r²SCAN+rVV10 gives the etch step (*O)2SiF2 + HF(g) + HF(g) → (*O)SiF3 + *OH + HF(g) (HF breaking the Si-O back bond, with a second HF as the proton's relay; once the site has reacted with 1 HF) on a-SiO2 surface, OH coverage 4.1 nm⁻² (one Si at the site coordinated before the step to F at 1.57 and 1.57 Å and O at 1.61 and 1.61 Å, 1.45 nm² simulation cell) (remark: this method missed its lab check on barriers; one patch of a glass that a learned potential made; one site of one small amorphous model; the surface is metastable, as it has a lower form) an intrinsic barrier from the adsorbed state of 1.27 eV, an ETS − E_separated reactants of -0.01 eV and an ETS − E_products(ads) of 0.94 eV.